formula  space group  case  experiment  theory  remark  result
Ge2Sb4SeTe7  Cm  -  -  HSE06@PBE  doubtful: the step to a band edge, which was taken from another method's bands, may not hold here  calculated minimum direct band gap 0.426 eV
Ba3P4  Cc  La-on-Ba substitution (LaBa) (site 2 of 2), 1 in 12  -  r²SCAN+rVV10  -  energy of substitution 0.01 eV
NaAlSi  P4/nmm  neutral H interstitial, under +0.75% of biaxial strain in the (001) plane, 24-atom cell  -  PBEsol+D3(BJ)  -  N(E) within ~0.4 eV of EF 0.174 states/eV per atom
rock-salt NaF  Fm-3m  -  band gap = 11.5 eV  HSE06@PBE  -  calculated minimum direct band gap 8.250 eV